Computed values

In the lab, unstrained TiO2 (anatase, I41/amd) shows an electron mass of 1 m_e (smallest effective mass, slightly oxygen-deficient). At the PBE level, titanium dioxide (anatase) (+2.4% biaxial strain in the (001) plane, other dimensions held) shows an electron effective mass of 0.63 m_0.

At the r2SCAN level, the cadmium titanium tin oxide Cd2TiSnO6 (R3, no. 146) shows an electron effective mass of 0.36 m_0.

At the WC level, AsNbO4 (Cmcm, no. 63) (remark: doubtful) shows an electron effective mass of 0.54 m_0.

At the RPBE level, the nickel titanium tin oxide Ni4TiSnO8 (F-43m, no. 216) (remark: not the ground state; doubtful: it includes the strain energy of another functional's geometry) shows an E_f of -1.23 eV per atom.

At the PBE+D3(BJ) level, ordered In0.5Ga0.5Se (P6_3mc, no. 186) shows an E_f of -0.49 eV per atom.

At the PBE+D3(BJ) level, VMoS2Se2 (P-6m2, no. 187) (at 1.5 GPa) shows a volume of 17.7 Å^3/atom.

According to PBEsol, the gallium iron oxide GaFe3O6 (R3, no. 146) (on the lattice of InFe3O6) has a largest on-site spin moment of 3.789 μ_B.

According to PBE, the titanium rhenium telluride TiReTe4 (P-6m2, no. 187) (at 3 GPa) has a spin polarisation of the electronic states near the Fermi level of 12.07 % and a largest on-site spin moment of 0.374 μ_B.

At the SCAN level, intermetallic NbMo (Cmmm, no. 65) (+5.4% shear strain between [010] and [001]) shows an average DOS within approximately ±0.2 eV of the Fermi level of 0.610 states/eV per atom, a ⟨vF⟩ of 7.657 10⁵ m/s, a total energy per atom referenced to zero strain of 18.71 meV/atom and a τ of 6.409 GPa.

According to r2SCAN, the potassium copper selenide KCu4Se3 (P4/mmm, no. 123) (-1.2% uniaxial strain along [100]) has an average DOS within approximately ±0.2 eV of the Fermi level of 0.409 states/eV per atom, a total energy per atom referenced to zero strain of 0.629 meV/atom and an axial stress under uniaxial loading (tensile positive) of -0.762 GPa.

According to PBE, Si4CGe3 (Pm) (+3.6% uniaxial strain along [001]) has a volume of 19.4 Å^3/atom.

In the lab, ZrSiO4 (phase not stated) shows a formation enthalpy of -2034.7 kJ/mol, or -3.5147 eV/atom (298 K). According to MACE-MPA-0 (machine-learned potential), zirconium silicate (ZrSiO4) (P2_1, no. 4) has an E_f of -3.13 eV per atom.

At the r2SCAN level, MgSn2ZnO4 (Pmmm) shows a ρ of 5.959 g/cm3, a mean nearest-neighbour distance of 2.107 angstrom, a unit-cell parameter a of 3.152 angstrom, a cell length b of 4.175 angstrom, a lattice constant c of 8.281 angstrom and a mean bond length between the Sn site and its 6 nearest neighbours of 2.452 angstrom.

At the SCAN level, VNbCN (P3m1, no. 156) (+3% biaxial strain in the (0001) plane) shows an average DOS within approximately ±0.2 eV of the Fermi level of 0.591 states/eV per atom, a ⟨vF⟩ of 3.462 10⁵ m/s, a total energy per atom referenced to zero strain of 34.66 meV/atom and a mean in-plane stress (negative in compression) of 18.13 GPa.

At the MACE-MPA-0 (machine-learned potential) level, Sc2YAlO6 (Cm) shows a volume of 13.0 Å^3/atom.

According to r2SCAN, a two-dimensional (2D) nanosheet of ordered MoSe1.5S0.5 (remark: doubtful) has a conduction band minimum below the vacuum level of 4.31 eV.

According to PET-OMat-S (machine-learned potential), HfTi2N3 (C2/m) (remark: without LO-TO splitting) has a highest phonon wavenumber at q = 0 (without LO–TO splitting) of 602 cm-1.

According to CHGNet 0.3.0 (machine-learned potential), Ta2CrV2N5 (P3m1) (+0.5% uniaxial strain along [0001]) has a total energy per atom referenced to zero strain of 0.263 meV/atom and an axial stress under uniaxial loading (tensile positive) of 1.725 GPa.

According to MACE-MPA-0 (machine-learned potential), WTeO6 (P4/mmm, no. 123) (remark: without LO-TO splitting) has a highest phonon wavenumber at q = 0 (without LO–TO splitting) of 797 cm-1.

According to rev-vdW-DF2, PMnO3 (P4mm, no. 99) (remark: not the ground state) has an E_f of -1.01 eV per atom.

According to PBE+D3(BJ), indium nitride (InN) (F-43m, no. 216) (-3% biaxial strain in the (001) plane, other dimensions held) has a total energy per atom referenced to zero strain of 26.03 meV/atom and a mean in-plane stress (negative in compression) of -9.361 GPa.

At the r2SCAN level, the hafnium zirconium titanium telluride HfZrTiTe6 (P3m1, no. 156) shows an average DOS within approximately ±0.2 eV of the Fermi level of 0.321 states/eV per atom.

At the PBE level, Na2CO3 (C2/m) (+2.4% biaxial strain in the (001) plane, other dimensions held) shows a total energy per atom referenced to zero strain of 4.739 meV/atom and a mean in-plane stress (negative in compression) of 2.857 GPa.

At the PBE level, ordered Sc0.6In0.4N (C2/m, no. 12) (-0.75% uniaxial strain along [001]) shows a largest N–ligand distance in the first coordination shell of 2.350 angstrom and an avg. transverse strain εT of 0.153 %.